Computed values

monoclinic HfO2 [P21/c], Si on Hf's site next to Ti on Hf's site, charge -1, spin 1/2, about C1 symmetry, nucleus: O with 1 Ti at 2.01 Å and 2 Hf at 2.06 to 2.10 Å, 2.01 Å from the atom with the most spin | r2SCAN on HSE06 geometries | quadrupole coupling eQVzz/h of ¹⁷O -1.06 MHz | net spin on the atom (in its Voronoi cell) 0.010 electrons
alpha-Al2O3, Ge–Cl complex (Ge_{Al}–Cl_{O}), charge +1, spin 1/2, about C1 symmetry, nucleus: O with 3 Al at 1.86 to 1.98 Å and 1 Ge at 1.95 Å, 1.95 Å from the atom with the most spin | DD-PBE0 on HSE06 geometries (remark: this charge is never the stable one; the sign means little, as η is near 1) | quadrupole coupling eQVzz/h of ¹⁷O 2.61 MHz